We ran GAM on a (10-10)-oriented InZnPd4Sc2 surface (R-3m) (6.5 Å thick layer) (remark: doubtful: it includes the strain energy of another functional's geometry) and found that its E_surf is 1.42 J/m².
When a (11-20)-oriented NbZnF6 surface (P312) (12.5 Å thick layer) is calculated with DFT (r2SCAN), the mean NN distance is 1.940 Å, the z_max − z_min of the slab's atomic positions is 13.12 Å and the minimum atomic pair distance r_min is 1.779 Å.
When Mo substituting for La in delafossite LaCuO2 (R-3m) (1 in 13) is calculated with DFT (PBEsol), the calculated widest DOS gap near the Fermi level E_F is 1.308 eV and the calculated HOMO-LUMO energy gap ΔE_HL is 0.662 eV.
We ran hybrid DFT (HSE06) on a (010) slab of AlScO3 (thickness ≈ 8 Å, indices referred to the ordered cell, Y substituted for the outermost Sc) and found that its electron affinity χ is 1.27 eV.
When a (110)-oriented PtTa surface (Cmcm) (5.4 Å thick layer) is calculated with MACE-MPA-0 (machine-learned potential), the E_surf is 1.92 J/m².
When a (0001) slab of Ni3Rh2 (film thickness ~10 Å, {111}-oriented with respect to the parent cubic axes, Cu in place of the outermost Ni) is calculated with HISS, the net magnetization is 0.33 μB/atom.
We ran DFT (PBEsol) on a (100)-oriented Ru5Nb3Ti2 surface (C2/m) (12.9 Å thick layer) and found that its electron work function is 4.13 eV.
We ran DFT (r2SCAN) on a V_W^0 center in WZr2Si2 (P4/mbm) (calculated in a cell of 30 atoms) and found that its average outward displacement of the defect's nearest neighbors is 0.049 Å and its maximum host-atom displacement is 0.084 Å.
When a (11-20)-oriented ZnAuLa2Si2 surface (P-6m2) (4.3 Å thick layer) is calculated with HSEsol, the average DOS within approximately ±0.2 eV of the Fermi level is 0.718 states/eV per atom.
We ran hybrid DFT (HSE06) on a S_P^0 center in a sheet of AuPS2 (calculated in a cell of 32 atoms) (remark: doubtful) and found that its electron affinity χ is 5.28 eV.
When orthorhombic-I HfO2 (Pbca) is calculated with HISS+SOC, the calculated electronic band gap is 6.84 eV. In the lab, HfO2 (monoclinic, P21/c) shows a band gap of 5.7 eV.
We ran MS-PBEl on a (110)-oriented AlTi8Sb2 surface (C2/m) (11.8 Å thick layer) (remark: doubtful: it includes the strain energy of another functional's geometry) and found that its E_surf is 1.85 J/m².